clean copper (111) surface, tricarbonyl(trimethylenemethane)ruthenium adsorbed on a full inhibitor layer of acetylacetone (enol) (bound by Hacac → C5H7O2* + ½ H2; 2.7 per nm²), less one molecule per cell,, cell footprint 1.48 nm², gas pressure set to 10 Pa by transition-state theory on r2SCAN+rVV10 (remark: not checked against measurements; the inhibitors move aside, over an unknown barrier; with estimated vibrations) -> base-10 logarithm of the equilibrium fractional coverage of the intact adsorbate at 250 °C, without reactions -3.4
a-HfO2 with an OH site density of 6.7 sites/nm², butylsilane adsorbed, A = 1.19 nm² per cell by transition-state theory on HSE06-D3(BJ)//r2SCAN+rVV10 (remark: not checked against measurements; one patch of a glass that a learned potential made) -> Arrhenius activation energy of molecular desorption at 250 °C 0.95 eV, log10(k_des/s⁻¹) for molecular desorption at 150 °C 6.0, log10(k_des/s⁻¹) for molecular desorption at 250 °C 8.1, log10(k_des/s⁻¹) for molecular desorption at 350 °C 9.6, log10(k_des/s⁻¹) for molecular desorption at 450 °C 10.6
clean ruthenium (0001) surface, reaction TiI4 → TiI3* + I* at a full inhibitor layer of aniline (bound by aniline → C6H6N* + ½ H2; 1.9 per nm²), cell footprint 1.57 nm², gas pressure set to 10 Pa by transition-state theory on optB88-vdW//r2SCAN+rVV10 (remark: not checked against measurements; from a constrained structure, not a true saddle; other bonds change too; the inhibitors move aside, over an unknown barrier; with estimated vibrations) -> log10 of the reverse rate constant in s⁻¹ at 400 °C 12.2, log10 of the reaction probability per surface collision at 400 °C 0.0
bare (100) face of TiN, reaction Ru(tmm)(CO)3 → Ru(tmm)(CO)2* + CO* (Ru(tmm)(CO)3 = tricarbonyl(trimethylenemethane)ruthenium) at a full inhibitor layer of phenylphosphonic acid (bound by PhPO3H2 → PC6H6O3* + ½ H2; 4.5 per nm²), A = 1.78 nm² per cell by optB88-vdW//r2SCAN+rVV10 (remark: not checked against measurements; from a constrained structure, not a true saddle) -> transition-state level, with the zero of energy at the separated reactants 3.97 eV, E_TS(inhibited) − E_TS(uninhibited), each at its best site 4.54 eV
a-SiO2 with an OH site density of 4.1 sites/nm², reaction O-H* + NiCp2 → O-Ni(C5H5)* + CpH (NiCp2 = bis(cyclopentadienyl)nickel) at a full inhibitor layer of (dimethylamino)trimethylsilane (bound by SiMe3(NMe2) + H* → SiC3H9* + C2H7N; 2.8 per nm²), less one molecule per cell,, cell footprint 1.45 nm², gas pressure set to 10 Pa by transition-state theory on r2SCAN+rVV10 (remark: not checked against measurements; one patch of a glass that a learned potential made; the slab has a lower form; with estimated vibrations) -> log10 of the site-normalised net rate (s⁻¹) at 150 °C, parallel reactions not considered -6.9, log10 of the site-normalised net rate (s⁻¹) at 250 °C, parallel reactions not considered -5.7, log10 of the site-normalised net rate (s⁻¹) at 350 °C, parallel reactions not considered -4.8
clean tungsten (110) surface, reaction Mo(NMe2)4 → Mo(NMe2)3* + NMe2* (Mo(NMe2)4 = tetrakis(dimethylamido)molybdenum) at a full inhibitor layer of aniline (bound by aniline → C6H6N* + ½ H2; 2.7 per nm²), cell footprint 1.48 nm², gas pressure set to 10 Pa by transition-state theory on r2SCAN+rVV10 (remark: not checked against measurements; from a constrained structure, not a true saddle; its electronic state is in doubt; the final products' energy is unknown; with estimated vibrations) -> log10 of the site-normalised net rate (s⁻¹) at 150 °C, parallel reactions not considered -45.3, log10 of the site-normalised net rate (s⁻¹) at 250 °C, parallel reactions not considered -37.8, log10 of the site-normalised net rate (s⁻¹) at 350 °C, parallel reactions not considered -32.7